First-principles data

| Crystal | Space group | Case | Functional | Result |
|---|---|---|---|---|
| ZrTi3Si8 | C222 | +1.5% biaxial strain in the (001) plane | DFT-LDA | density of states within about 0.4 eV of the Fermi energy 0.379 states/eV per atom; energy difference ΔE with respect to the unstrained lattice 7.375 meV/atom; average in-plane stress (tensile positive) 5.334 GPa |
| NbSnReWS8 | Pmm2 | - | r²SCAN+rVV10 | density of states within about 0.4 eV of the Fermi energy 0.324 states/eV per atom |
| TaCo3 | R-3m | +2.4% biaxial strain in the (0001) plane | WC | density of states within about 0.4 eV of the Fermi energy 1.116 states/eV per atom |
| HfNb₂V₃N₆ | P3m1, #156 | +2% uniaxial strain along [11-20] | DFT (PBEsol) | density of states within about 0.4 eV of the Fermi energy 0.412 states/eV per atom |
| Ti₄Ir₇Co | C2/m, #12 | - | DFT (PBEsol) | density of states within about 0.4 eV of the Fermi energy 1.234 states/eV per atom |
| TaNb₅N₆ | Cm, #8 | +3% biaxial strain in the (001) plane | DFT-LDA | density of states within about 0.4 eV of the Fermi energy 0.223 states/eV per atom |
| Hf₄Mo₂CN₅ | P-3m1, #164 | - | DFT (PBEsol) | density of states within about 0.4 eV of the Fermi energy 0.383 states/eV per atom |
| FeNiBi2 | Cmmm | +1.2% uniaxial strain along [100] | DFT (PBEsol) | density of states within about 0.4 eV of the Fermi energy 0.849 states/eV per atom; near-EF spin polarization -31.47 %; largest atomic spin magnetic moment 2.397 Bohr magnetons; energy difference ΔE with respect to the unstrained lattice 0.764 meV/atom; σ_uniaxial (tensile > 0) 1.085 GPa |